Computed values

compound & system & functional & remark & computed doped-minus-undoped band gap difference using the host-like band edges [eV] \\
\hline
Si$_3$Ge (P-4m2) with a substitutional Sb concentration of 2.5×10²⁰/cm³ (0.694% of Si lattice sites) & ordered alloy, periodic array of neutral dopants, site beside 2 Si and 2 Ge, at the undoped r2SCAN lattice, site symmetry mm2, no spin-orbit coupling & LAK on r2SCAN geometries & the same calculation in HSE06 missed its lab check; another form is close in energy, and other methods may prefer it & -0.015 \\
4H-SiC (P63mc) with P on 1.56% of the Si sites (7.6×10²⁰ cm⁻³) & periodic array of neutral dopants, site beside 4 C (quasi-cubic), at the undoped r2SCAN lattice, site symmetry 3m, no spin-orbit coupling & LAK on r2SCAN geometries & the same calculation in HSE06 missed its lab check; another form is close in energy, and other methods may prefer it & -0.037 \\